Al (Fm-3m, no. 225), Zr randomly substituted for Al, c = 2.9/100 per lattice site
functional: PBEsol
typical distance from Zr to the nearest Zr: 4.50 Å
typical distance from Zr to the nearest Al: 2.84 Å
typical distance from Al to the nearest Al: 2.82 Å

Cu (Fm-3m), randomly placed Zr atoms on Cu sites, 12.0 per 100 lattice sites
functional: PBEsol
typical distance from Zr to the nearest Zr: 2.98 Å
typical distance from Zr to the nearest Cu: 2.60 Å
typical distance from Cu to the nearest Cu: 2.45 Å